First-principles data

## amorphous In-Ga-Zn-O (In:Ga:Zn = 1:4:1), Ga atom (bonded to 4 O; 3.91 Å from the defect) at an O vacancy (charge 0; the missing O was bonded to 1 In and 2 Ga; nearest metals Ga at 1.3 Å, In at 1.9 Å, Ga at 2.0 Å, Zn at 3.3 Å and Ga at 3.4 Å)
r2SCAN results
remark: not checked against measurements; a learned potential made the glass; with the core hole its sign may differ
initial-state Ga 1s binding-energy shift (relative to its element's mean in the defect-free film): -0.08 eV
initial-state Ga 1s binding-energy shift (relative to the same atom without the defect): -0.05 eV

## amorphous Ga-Zn oxide (Ga:Zn = 1:2), Ga atom (neighbours O at 1.83, 1.84, 1.87 and 1.89 Å; nearest metal Zn at 3.08 Å; 1.97 Å from the defect) at an O vacancy (charge +2; the missing O was bonded to 1 Ga and 2 Zn; nearest metals Zn at 2.0 Å, Ga at 2.0 Å, Zn at 2.2 Å, Ga at 3.2 Å and Zn at 3.2 Å)
r2SCAN results
remark: not checked against measurements; a learned potential made the glass; includes a lasting rearrangement of the glass; without the cell's charged background, about 0.2 eV higher per unit of positive charge; with the core hole its sign may differ
initial-state Ga 1s binding-energy shift (relative to its element's mean in the defect-free film): 0.26 eV
initial-state Ga 1s binding-energy shift (relative to the same atom without the defect): 0.43 eV

## amorphous In-Ga-O with In:Ga = 1:5, Ga atom (bonded to 6 O; 2.67 Å from the defect) at interstitial H (charge +1; as a hydroxyl; nearest metals Ga at 2.5 Å, In at 2.6 Å, Ga at 2.6 Å, In at 2.6 Å and Ga at 2.7 Å)
r2SCAN results
remark: not checked against measurements; a learned potential made the glass; without the cell's charged background, about 0.2 eV higher per unit of positive charge; with the core hole its sign may differ
initial-state Ga 1s binding-energy shift (relative to its element's mean in the defect-free film): -0.31 eV
initial-state Ga 1s binding-energy shift (relative to the same atom without the defect): 0.37 eV

## amorphous In-Ga-Zn-O (In:Ga:Zn = 1:2:1), Ga atom (bonded to 4 O; 3.96 Å from the defect) at interstitial H (charge -1; as a hydroxyl; nearest metals Zn at 2.3 Å, Zn at 2.4 Å, Zn at 2.6 Å, Ga at 2.8 Å and Ga at 3.5 Å)
r2SCAN results
remark: not checked against measurements; a learned potential made the glass; metals trap two of the electrons, and in HSE06 such forms are almost never as stable as charge +1; includes a lasting rearrangement of the glass; without the cell's charged background, about 0.2 eV higher per unit of positive charge; with the core hole its sign may differ
initial-state Ga 1s binding-energy shift (relative to its element's mean in the defect-free film): 0.19 eV
initial-state Ga 1s binding-energy shift (relative to the same atom without the defect): 0.04 eV

## amorphous In-Ga-Zn-O (In:Ga:Zn = 10:1:1), Ga atom (neighbours O at 1.87, 1.91 and 1.93 Å; H at 1.55 Å; nearest metal In at 3.04 Å; 1.55 Å from the defect) at an O vacancy holding one H (charge -1; as H on metal; the missing O was bonded to 2 In and 1 Ga; nearest metals In at 1.6 Å, In at 2.1 Å, Ga at 2.4 Å, Zn at 3.6 Å and In at 3.9 Å)
r2SCAN results
remark: not checked against measurements; a learned potential made the glass; it may ionize in a larger cell; metals trap two of the electrons, and in HSE06 such forms are almost never as stable as charge +1; without the cell's charged background, about 0.2 eV higher per unit of positive charge; with the core hole its sign may differ
initial-state Ga 1s binding-energy shift (relative to its element's mean in the defect-free film): 0.48 eV
initial-state Ga 1s binding-energy shift (relative to the same atom without the defect): 0.09 eV

## amorphous In-Ga-O with In:Ga = 1:2, Ga atom (bonded to 4 O; 2.60 Å from the defect) at interstitial H (charge +1; as a hydroxyl; nearest metals Ga at 2.6 Å, Ga at 2.6 Å, Ga at 2.7 Å, Ga at 3.1 Å and In at 3.3 Å)
r2SCAN results
remark: not checked against measurements; a learned potential made the glass; includes a lasting rearrangement of the glass; without the cell's charged background, about 0.2 eV higher per unit of positive charge; with the core hole its sign may differ
initial-state Ga 1s binding-energy shift (relative to its element's mean in the defect-free film): 0.39 eV
initial-state Ga 1s binding-energy shift (relative to the same atom without the defect): 0.24 eV

## amorphous Ga-Zn-O with Ga:Zn = 2:1, Ga atom (bonded to 4 O; 3.32 Å from the defect) at an O vacancy holding two H (charge 0; as two H on metals; the missing O was bonded to 2 Ga and 1 Zn; nearest metals Ga at 2.0 Å, Zn at 2.0 Å, Ga at 2.3 Å, Ga at 3.2 Å and Ga at 3.2 Å)
r2SCAN results
remark: not checked against measurements; a learned potential made the glass; with the core hole its sign may differ
initial-state Ga 1s binding-energy shift (relative to its element's mean in the defect-free film): -0.08 eV
initial-state Ga 1s binding-energy shift (relative to the same atom without the defect): -0.02 eV

## amorphous In-Ga-Zn oxide (In:Ga:Zn = 2:3:1), Ga atom (bonded to 4 O; 3.30 Å from the defect) at an O vacancy with one H 3.0 Å away (charge -1; as H on metal; the missing O was bonded to 2 Ga and 1 Zn; the metals nearest to the vacant site are Zn at 1.8 Å, In at 2.0 Å, In at 2.5 Å, Ga at 3.3 Å and Ga at 3.5 Å)
r2SCAN results
remark: not checked against measurements; a learned potential made the glass; metals trap two of the electrons, and in HSE06 such forms are almost never as stable as charge +1; includes a lasting rearrangement of the glass; without the cell's charged background, about 0.2 eV higher per unit of positive charge; with the core hole its sign may differ
initial-state Ga 1s binding-energy shift (relative to its element's mean in the defect-free film): 0.06 eV
initial-state Ga 1s binding-energy shift (relative to the same atom without the defect): 0.13 eV

## amorphous In-Ga-Zn-O (In:Ga:Zn = 3:2:1), Ga atom (bonded to 4 O and 1 H; to 4 O without the defect; 1.91 Å from the defect) at interstitial H (charge -1; as H on metal; nearest metals In at 1.8 Å, Ga at 1.9 Å, Ga at 2.3 Å, In at 2.6 Å and Ga at 3.7 Å)
r2SCAN results
remark: not checked against measurements; a learned potential made the glass; usually not the lowest form at this charge; includes a lasting rearrangement of the glass; without the cell's charged background, about 0.2 eV higher per unit of positive charge; with the core hole its sign may differ
initial-state Ga 1s binding-energy shift (relative to its element's mean in the defect-free film): 0.06 eV
initial-state Ga 1s binding-energy shift (relative to the same atom without the defect): -0.04 eV

## amorphous Ga-Zn oxide (Ga:Zn = 1:1), Ga atom (bonded to 4 O; 3.00 Å from the defect) (the lower in shift of 2 such) at interstitial H (charge -1; as a hydroxyl; nearest metals Zn at 2.2 Å, Zn at 2.4 Å, Ga at 2.5 Å, Ga at 3.0 Å and Ga at 3.0 Å)
r2SCAN results
remark: not checked against measurements; a learned potential made the glass; metals trap two of the electrons; includes a lasting rearrangement of the glass; without the cell's charged background, about 0.2 eV higher per unit of positive charge; with the core hole its sign may differ
initial-state Ga 1s binding-energy shift (relative to its element's mean in the defect-free film): 0.09 eV
initial-state Ga 1s binding-energy shift (relative to the same atom without the defect): 0.19 eV

## amorphous InGaZnO4 of low density (5.24 g/cm³), Ga atom (bonded to 4 O; 3.78 Å from the defect) at an O vacancy with one H 3.7 Å away (charge -1; as H on metal; the missing O was bonded to 1 In and 2 Zn; the metals nearest to the vacant site are In at 1.7 Å, Zn at 1.8 Å, Zn at 1.9 Å, Zn at 2.5 Å and Zn at 3.2 Å)
r2SCAN results
remark: not checked against measurements; a learned potential made the glass; metals trap two of the electrons, and in HSE06 such forms are almost never as stable as charge +1; without the cell's charged background, about 0.2 eV higher per unit of positive charge; with the core hole its sign may differ
initial-state Ga 1s binding-energy shift (relative to its element's mean in the defect-free film): -0.25 eV
initial-state Ga 1s binding-energy shift (relative to the same atom without the defect): -0.04 eV

## amorphous In-Ga-Zn oxide (In:Ga:Zn = 5:1:6), Ga atom (bonded to 4 O; 3.55 Å from the defect) at an O vacancy with one H 2.6 Å away (charge -1; as H on metal; the missing O was bonded to 2 In and 2 Zn; the metals nearest to the vacant site are In at 1.6 Å, In at 1.9 Å, Zn at 2.6 Å, Zn at 2.7 Å and Zn at 2.9 Å)
r2SCAN results
remark: not checked against measurements; a learned potential made the glass; it may ionize in a larger cell; metals trap two of the electrons, and in HSE06 such forms are almost never as stable as charge +1; without the cell's charged background, about 0.2 eV higher per unit of positive charge; with the core hole its sign may differ
initial-state Ga 1s binding-energy shift (relative to its element's mean in the defect-free film): -0.71 eV
initial-state Ga 1s binding-energy shift (relative to the same atom without the defect): -0.07 eV